{"formula": "HfTeSe4", "sg": "C2/m, #12", "xc": "GW (G0W0 from HSE06)", "calculated bandgap energy [eV]": 1.15}
{"formula": "Co2Gd2B3C", "sg": "P1, #1", "case": "at p = 1.5 GPa", "xc": "PBEsol", "atomic volume [Å^3/atom]": 12.8}
{"formula": "Ge3Sn4C5", "sg": "P3m1", "xc": "OFR2", "remark": "doubtful: it includes the strain energy of another functional's geometry", "formation energy from the elements [eV/atom]": 0.79}
{"formula": "Hf2Ca2S3O3", "sg": "Fmm2, #42", "case": "in the Ca2Ti2S3O3 lattice", "xc": "GW (G0W0 from r2SCAN)", "calculated minimum direct band gap [eV]": 3.596}